Simulation summary

At the r2SCAN meta-GGA level, the (100) La₂Mg₂NSb₂ surface in I4/mmm, No. 139 (9.1 Å thick film) shows a mean distance to the nearest neighbour of 2.474 Å, a distance between the film's outermost nuclei of 7.090 Å and a shortest distance between two atoms of 2.111 Å.